Ba3UN4 (Fmm2) / HSE06 / calculated E_g: 1.80 eV